Computed values

DFT (PBE) predicts that CoNi4Pd5 (P-6m2) (remark: doubtful: the run may have ended in a false, metastable or unconverged electronic or spin state) has a net magnetization of 0.19 μB per atom.
r2SCAN+rVV10 predicts that Cd3MnSe4 (Pmm2) has a net magnetization of 0.00 μB per atom.
DFT-LDA predicts that Fe2PdPt (I4/mmm) has a net magnetization of 1.59 μB per atom.
DFT-LDA predicts that ordered MnTe0.5Se0.5 (R-3m) has a net magnetization of 0.00 μB per atom.